First-principles data

crystal & system & method & remark & result \\
\hline
Br-covered Au(100) at a coverage of 5.9 Br atoms/nm², starting from the clean surface & reaction 1/2 Br2(g) → Br(surface), 1.34 nm² slab cell & r2SCAN+rVV10 & this method missed its lab check & mean reaction energy (from zero up to this coverage) -1.47 eV; mean reaction energy (from 3.0 per nm² up to this coverage) -1.37 eV \\
α-Al$_2$O$_3$(0001) (initially bare) after replacement of 5.1 O/nm² with 2 Cl per O & reaction O(surface) + 2 HCl(g) → 2 Cl(surface) + H2O(g), 1.37 nm² slab cell & rev-vdW-DF2//r2SCAN+rVV10 & not checked against measurements; a rebuilt layer, which a real surface needn't reach & mean reaction energy (from zero up to this coverage) -0.85 eV; mean reaction energy (from 2.9 per nm² up to this coverage) -0.05 eV \\
O-covered Pt(111) at a coverage of 22.5 O atoms/nm², starting from the clean surface & reaction 1/2 O2(g) → O(surface), 0.80 nm² slab cell & rev-vdW-DF2//r2SCAN+rVV10 & r2SCAN+rVV10 missed its lab check; a rebuilt layer, which a real surface needn't reach; r2SCAN+rVV10's magnetism here may be an artefact & mean reaction energy (from zero up to this coverage) -0.81 eV; mean reaction energy (from 15.0 per nm² up to this coverage) -0.71 eV \\
TiN(100) from a bare start, with 2.8 N per nm² substituted, each by 2 O & reaction N(surface) + O2(g) → 2 O(surface) + 1/2 N2(g), 0.71 nm² slab cell & r2SCAN+rVV10 & not checked against measurements; a rebuilt layer, which a real surface needn't reach & mean reaction energy (from zero up to this coverage) -5.57 eV \\